1. clean Si(100)-p(2×2) surface with asymmetric dimers, surface Si atom (bonded to 3 Si, and to C of the adsorbate; 0.4 Å below the adsorbate-free surface's top heavy atom; one of 4 alike) beside intact adsorbed pyrrole, coverage = 0.85/nm2: r²SCAN+rVV10 shortest bond length Si-Si 2.31 Å, longest bond length Si-Si 2.40 Å, bond length Si-C (to the adsorbate) 1.99 Å
2. gaseous trimethyl(trimethylphosphine)gold (AuMe3(PMe3)), C atom (bonded to 3 H and Au; one of 3 alike), isolated, in vacuum: PBEsol ΔSCF on r²SCAN+rVV10 geometries (remark: its lab check passed, but lacked some of these elements) core-level C 1s binding energy (from the vacuum level, calibrated to one measured line) 288.77 eV, core-level C 1s binding-energy shift (relative to C bonded to 4 H in gaseous CH4) -2.07 eV